Simulation summary

1. hydroxylated α-cristobalite SiO2(101) (single silanols, 4.9 OH/nm²), band of the O-H stretch of OH bonded to Si (3 modes per cell) at the reacting site before the step O-H* + MoOCl4 → O-MoOCl3* + HCl, 1.6 nm² cell: r2SCAN+rVV10 (remark: such values missed their lab check in r2SCAN+rVV10) intensity-weighted mean harmonic frequency 3773 cm⁻¹, anharmonic frequency (Morse estimate) 3582 cm⁻¹, harmonic vibrational frequency upon H-to-D isotopic substitution 2748 cm⁻¹
2. otherwise H-covered Si(110), band of the bend of SiH bonded to three Si (4 modes per cell) at the reacting site before the step Cl* + H* → HCl(g) (at two bonded surface atoms (Si-Cl and Ge-H)), 1.3 nm² cell: r2SCAN+rVV10 intensity-weighted mean harmonic frequency 624 cm⁻¹, harmonic vibrational frequency upon H-to-D isotopic substitution 465 cm⁻¹